- TiPdNi2Ge2 (P4mm, #99), Zn_Ge (next to 4 Ni, 4 Pd and 1 Ti), 1 out of 8: optB88-vdW (remark: doubtful: it includes the strain energy of another functional's geometry) substitution energy 0.28 eV
- orthorhombic perovskite strontium hafnate (Pnma, #62), Y_Sr, 1 out of 8: MACE-MPA-0 (machine-learned potential) substitution energy -0.23 eV
- Heusler FeCo2Ga, Au_Co, 1 out of 16: SevenNet-0 (machine-learned potential) substitution energy 1.20 eV
- KAgSe (P4/nmm, #129), Cd_Ag, 1 out of 8: LDA (remark: doubtful: it includes the strain energy of another functional's geometry) substitution energy 0.31 eV
- TiNbWAl5 (P4/mmm), Ge substituting for Al (next to 6 Al, 2 Nb, 2 Ti and 2 W), 1 in 20: PBEsol substitution energy 0.40 eV
- Mg2Sn2P3As (C2), In substituting for Mg, 1 in 12: optB88-vdW (remark: doubtful: it includes the strain energy of another functional's geometry) substitution energy 1.44 eV
- BaMg5Al2 (Immm, #71), Zn_Al, 1 out of 16: PET-OMAD-S (machine-learned potential) substitution energy -0.08 eV
- ordered In0.25Ga0.5Al0.25P (I-4, #82), Se_P, 1 out of 16: r²SCAN substitution energy 0.84 eV
- chalcopyrite magnesium silicon arsenide (I-42d, #122), Zn_Si, 1 out of 10: LDA (remark: doubtful: it includes the strain energy of another functional's geometry) substitution energy 1.54 eV
- FeB-type zirconium monogermanide, As_Ge, 1 out of 16: LDA (remark: doubtful: it includes the strain energy of another functional's geometry) substitution energy -0.16 eV
- MoNiAl10 (R-3, #148), Pd_Ni, 1 out of 4: r2SCAN+rVV10 substitution energy -0.66 eV
- Rb2ZnPo2 (#72), substitutional B impurity at the Zn site, 1 in 6: r²SCAN substitution energy 3.77 eV